When ordered HgS0.5Se0.5 (#160) (R3m site ordering, fraction of unlike pairs = 50%) is calculated with r2SCAN, the a is 4.286 Å, the lattice parameter c is 42.08 Å, the volumetric mass density is 7.623 g cm⁻³ and the mean NN distance is 2.596 Å. We ran r2SCAN on face-centered cubic Ni (ε_[111] = +0.75%, uniaxial) and found that its a is 3.483 Å, its volumetric mass density is 9.230 g cm⁻³, its mean NN distance is 2.455 Å, its shortest Ni–X distance (X in the first shell) is 2.455 Å, its distance from nickel to the furthest atom in its first coordination sphere is 2.470 Å and its mean lateral strain ε_lat is -0.169 %. In experiments on unstrained Ni (Fm-3m), the density is 8.9 g/cm³ (fibre). In experiments on unstrained Ni (fcc, Fm-3m), a = 3.52 Å (298 K). We ran r2SCAN on ZrTiPd2Si4 (Pm) (-0.75% biaxial strain in the (001) plane) and found that its a is 4.810 Å, its lattice constant b is 3.679 Å, its lattice parameter c is 7.068 Å, its volumetric mass density is 6.164 g cm⁻³, its mean NN distance is 2.462 Å and its shortest Ti–X distance (X in the first shell) is 2.490 Å. We ran r2SCAN on AgCu (#11) (ε_[001] = +0.75%, uniaxial) and found that its a is 6.814 Å, its lattice constant b is 2.789 Å, its lattice parameter c is 6.985 Å, its volumetric mass density is 9.822 g cm⁻³, its mean NN distance is 2.586 Å and its shortest Cu–X distance (X in the first shell) is 2.493 Å. Experiment gives unstrained AgCu (amorphous) a density of 9.75 g/cm³ (metallic glass). We ran HSE06+D3 on TeSO4 (#15) (at 4 GPa) and found that its a is 7.296 Å, its lattice constant b is 11.09 Å, its lattice parameter c is 5.114 Å, its volumetric mass density is 3.921 g cm⁻³, its mean NN distance is 1.667 Å and its shortest S–X distance (X in the first shell) is 1.434 Å. We ran r2SCAN on PtAuAg2 (R-3m) (-1.2% uniaxial strain along [0001]) and found that its a is 2.852 Å, its lattice parameter c is 28.29 Å, its volumetric mass density is 15.19 g cm⁻³, its mean NN distance is 2.844 Å, its shortest Ag–X distance (X in the first shell) is 2.841 Å and its distance from silver to the furthest atom in its first coordination sphere is 2.911 Å. We ran r2SCAN on Hf4N5 (#12) (remark: doubtful) and found that its a is 10.64 Å. When C4Cl6 (C2/m) (at 3 GPa) is calculated with HSE06+D3, the a is 7.669 Å, the lattice constant b is 9.264 Å, the lattice parameter c is 5.640 Å, the volumetric mass density is 2.230 g cm⁻³, the mean NN distance is 1.585 Å and the shortest Cl–X distance (X in the first shell) is 1.756 Å. When Mg2CdZnTe4 (#8) is calculated with HSE06, the a is 16.79 Å, the lattice constant b is 4.522 Å, the lattice parameter c is 7.840 Å, the volumetric mass density is 4.650 g cm⁻³, the mean NN distance is 2.736 Å and the conventional unit cell angle β is 117.8 degrees. When Pt3Ni3Ge4 (#8) (at 2.5 GPa) is calculated with r2SCAN, the a is 11.79 Å, the lattice constant b is 3.352 Å, the lattice parameter c is 7.272 Å, the volumetric mass density is 12.15 g cm⁻³, the mean NN distance is 2.429 Å and the shortest Pt–X distance (X in the first shell) is 2.432 Å. We ran r2SCAN on PtNi4Al5 (#83) (under biaxial strain of -3% in the (001) plane) and found that its a is 6.307 Å, its lattice parameter c is 3.062 Å, its volumetric mass density is 7.699 g cm⁻³, its mean NN distance is 2.488 Å, its shortest Al–X distance (X in the first shell) is 2.473 Å and its distance from aluminum to the furthest atom in its first coordination sphere is 3.062 Å. When HgCd3Se2Te2 (#160) is calculated with HSE06, the a is 4.498 Å, the lattice parameter c is 44.05 Å, the volumetric mass density is 6.137 g cm⁻³, the mean NN distance is 2.713 Å, the shortest Te–X distance (X in the first shell) is 2.797 Å and the distance from tellurium to the furthest atom in its first coordination sphere is 2.847 Å.